First-principles data

Within optB88-vdW//r2SCAN+rVV10, the reaction O-H* + SnCl4 → O-SnCl3* + HCl on dried non-crystalline SiO2 featuring exposed, strained Si sites and free OH groups at an areal density of 1.4 nm⁻² (1.45 nm² cell) (remark: r2SCAN+rVV10 missed its lab check on barriers; one patch of a glass that a learned potential made; the slab has a lower form) is found to have an energy barrier with respect to the adsorbed state of 0.99 eV and a transition-state energy relative to the separated reactants of 0.04 eV.